DFT results

Formula  Symmetry  Method  Result
Zr₄Ir₂N  Fd3̄m, cubic  DFT (r2SCAN)  principal EFG component V_zz at the Ir site 10.2 ×10²¹ V/m²; EFG asymmetry parameter η at the Ir site 0.00; absolute value of the nuclear quadrupole coupling constant of iridium 202 MHz; highest ν_NQR(Ir) 101 MHz
La₂Pd₄Pt₂Si  I4/mmm, tetragonal  DFT (r2SCAN)  principal EFG component V_zz at the Pt site -18.3 ×10²¹ V/m²; EFG asymmetry parameter η at the Pt site 0.00